First-principles data

Crystal & Space group & System & Theory & Work function [eV] \\
\hline
PtIn$_{5}$ & P2$_{1}$/m, No. 11 & (100) face, slab thickness = 8.3 Å & hybrid DFT (HSE06) & 4.0 \\
CaYCu$_{2}$Ge$_{2}$ & P$\bar{3}$m1, No. 164 & (11$\bar{2}$0) face, slab thickness = 4.2 Å & HISS & 3.2 \\